Calculated properties

Ru(PF$_3$) on Si-precovered (14.4 Si/nm²) Ru/Si-terminated CsCl-type RuSi(110) (0.97 nm² cell) was studied in rev-vdW-DF2 (remark: an adsorbed state may be short-lived), where its d$_{min}$(Ru–Si), adsorbate Ru to surface Si equals 2.35 Å, its d$_{min}$(Ru_ads-Ru_surf) equals 3.04 Å, its Ru–P bond length in the adsorbate equals 2.18 Å and its F–P bond length in the adsorbate equals 1.58 Å.